Simulation summary

r2SCAN meta-GGA gives the MnGe2O6(100) surface (space group P4_2/mnm) a specific surface energy of 1.26 J/m2.
r2SCAN meta-GGA gives the (001) surface of YB2C2 (space group Pbam) a workfunction of 2.89 eV.
r2SCAN+rVV10 gives Pd4Au3Bi (space group I4/mmm) an average volume per atom of 16.8 Å³/atom.
r2SCAN+rVV10 predicts that BaLa5Sb2Te4 (space group P4/mmm) has an area-weighted mean surface energy from the Wulff construction of 0.52 J/m2, a percentage area of the main crystallographic form in the equilibrium habit of 62 %, an ECS flatness of 1.23, an equilibrium crystal shape (ECS) elongation of 1, a sphericity of the Wulff shape of 0.80 and a 5 nm particle formation energy of -1.608 eV/atom.
r2SCAN+rVV10 predicts that Be3PON3 (space group Cmc21) has a heat of formation of -1.66 eV/atom.
r2SCAN meta-GGA gives KTi3N4 (space group R-3m) a net magnetization of 0.00 μB/atom.
r2SCAN meta-GGA gives CsNaIn2F6 (space group Pc) a B0 of 37 GPa.
r2SCAN meta-GGA predicts that Th2As3S (space group P2_1/m) has a heat of formation of -1.53 eV/atom.
r2SCAN+rVV10 gives Li2CaB4C4 (space group P2/c) a B0 of 154 GPa.
HSEsol gives YGaN2 (space group Pna2_1) a calculated bandgap of 3.61 eV.
HSE06 (on a learned potential's structures, which DFT didn't relax again where its forces were small, with any size correction from that potential's own relaxations, and in HSE06's lattice) gives zircon-type LuAsO4 (ion: H, by: interstitial, directions: 3) a HSE06 3D percolation barrier for interstitial H migration of 0.60 eV.
r2SCAN meta-GGA predicts that the Lu3Zr4Pd4(001) surface (space group I4/mmm) has a specific surface energy of 1.09 J/m2.
r2SCAN meta-GGA gives PbO2 (space group Pnma) a ρ of 9.00 g/cm³, an energy relative to competing phases of 65 meV atom⁻¹ and an E_coh of 3.73 eV/atom. As measured, PbO2 (P42/mnm) has a density of 9.37 g/cm³ (298 K). As measured, PbO2 (tetragonal, P42/mnm) has a cohesive energy of 3.3235 eV per atom (0 K).
DFT (PBEsol) predicts that Sc4Ge7Cl (space group Cmcm) has a ρ of 5.58 g/cm³, an energy relative to competing phases of 38 meV atom⁻¹ and a D(EF) of 0.34 per eV per atom.
r2SCAN meta-GGA gives PbY2S4 (space group Cmcm) a ρ of 4.89 g/cm³, an energy relative to competing phases of 3 meV atom⁻¹ and an E_coh of 5.17 eV/atom. In the lab, PbY2S4 (orthorhombic, Cmc21) shows a density of 4.9719 g/cm³ (calculated from X-ray cell).
r2SCAN+rVV10 predicts that Li2MgSiTe4 (space group I-4) has a heat of formation of -0.73 eV/atom.
r2SCAN+rVV10 gives YZr2O5Cl (space group P-3m1) a B0 of 84 GPa.
HSE06 hybrid DFT predicts that AgCuZnSiTe4 (space group Pc) has an average volume per atom of 28.5 Å³/atom.
r2SCAN meta-GGA gives the Al23VTe12S24(100) surface (space group P1) a specific surface energy of 0.54 J/m2.
r2SCAN meta-GGA gives Sc10RuRhPd6CuHg (space group P4mm) a net magnetization of 0.00 μB/atom.
r2SCAN meta-GGA predicts that the (101) surface of YCo4B2C (space group Cmmm) has a workfunction of 4.12 eV.
r2SCAN meta-GGA predicts that Hf8Si8PSe3S4 (space group P4mm) has an area-weighted mean surface energy from the Wulff construction of 0.71 J/m2, a percentage area of the main crystallographic form in the equilibrium habit of 65 %, an ECS flatness of 4.05, an equilibrium crystal shape (ECS) elongation of 1, a sphericity of the Wulff shape of 0.68 and a 5 nm particle formation energy of -1.013 eV/atom.
HSE06 hybrid DFT gives MgTiNi2Sb2 (space group I-42d) a net magnetization of 0.00 μB/atom.
the study of a defect (r2SCAN, against HSE06's band edges, with one trapped carrier's self-interaction removed) gives the Ga_Ge defect in GeS2 (space group I4_1/acd) a dopant formation energy at mid-gap of 0.38 eV.
r2SCAN meta-GGA predicts that TiTaS (space group P4/nmm) has a heat of formation of -1.03 eV/atom.
r2SCAN meta-GGA predicts that Li4SrCu3F12 (space group Im-3) has a ρ of 4.36 g/cm³, an energy relative to competing phases of -14 meV atom⁻¹ and an E_coh of 4.27 eV/atom.
r2SCAN meta-GGA predicts that Zr2TaSi (space group P4_2/n) has a ρ of 8.47 g/cm³, an energy relative to competing phases of 118 meV atom⁻¹, an E_coh of 6.51 eV/atom and a D(EF) of 0.72 per eV per atom.
r2SCAN meta-GGA predicts that MnFe3Pd4 (space group P4mm) (remark: the magnetic order is undecided) has a net magnetization of 0.00 μB/atom.
r2SCAN+rVV10 predicts that the antiperovskite La3SnC(110) surface (remark: perhaps lowered by a distortion) has a specific surface energy of 0.99 J/m2.
r2SCAN+rVV10 predicts that CsLa2Ti6Bi10 (space group Fmmm) has an average volume per atom of 27.8 Å³/atom.
the study of doping limits (r2SCAN, against HSE06's band edges) predicts that Na2PdC2 (space group P-3m1) has a p-type Fermi-level pinning energy above the valence-band maximum of 1.45 eV and an n-type Fermi-level limit below EC of -1.73 eV.
r2SCAN+rVV10 gives Sr2Si5N8 (space group Pmn21) a heat of formation of -1.46 eV/atom.